Calculated properties

| formula | symmetry | functional | result | experiment |
|---|---|---|---|---|
| monoclinic Sr2Si5N8 | Cc | hybrid DFT (HSE06) | calculated minimum vertical gap between the valence and conduction bands 4.86 eV | Sr2Si5N8 (Pmn21): optical gap = 4.4 eV (approximate, reflection spectrum) |
| orthorhombic BiGaS3 | Ama2 | r²SCAN+rVV10 | formation energy from the elements -0.6 eV/atom | - |
| cubic SnF3 | Fm-3m | DFT (r2SCAN) | average volume per atom 21 Å3/atom | - |
| tetragonal AuZn4 | I4/m | r²SCAN+rVV10 | average volume per atom 14 Å3/atom | - |